HSE06 + Boltzmann transport with a constant mean free path gives Zr$_5$AgPb$_3$ (#193) (r²SCAN geometry) (remark: the same calculation in r2SCAN missed its lab check; the mean Hall coefficient's sign depends on the scattering that is assumed; so anisotropic that a polycrystal's value can lie far from the mean) an ordinary weak-field Hall coefficient at 295 K (negative if electron-like) (field along a) of 0.365 ×10⁻¹⁰ m³/C, an ordinary weak-field Hall coefficient at 295 K (negative if electron-like) (field along c) of 0.212 ×10⁻¹⁰ m³/C and an ordinary weak-field Hall coefficient at 295 K (negative if electron-like) (averaged over directions) of 0.314 ×10⁻¹⁰ m³/C.
HSE06 + Boltzmann transport with a constant relaxation time predicts that YBi$_2$Cu$_2$O$_4$Se$_2$ (#139) (r²SCAN geometry) (remark: the same calculation in r2SCAN missed its lab check on Hall coefficients for a constant mean free path; so anisotropic that a polycrystal's value can lie far from the mean; numerically unsure, as it hardly conducts in one direction) has an ordinary weak-field Hall coefficient at 295 K (negative if electron-like) (field along a) of -4.71 ×10⁻¹⁰ m³/C, an ordinary weak-field Hall coefficient at 295 K (negative if electron-like) (field along c) of 8.84 ×10⁻¹⁰ m³/C and an ordinary weak-field Hall coefficient at 295 K (negative if electron-like) (averaged over directions) of -0.194 ×10⁻¹⁰ m³/C.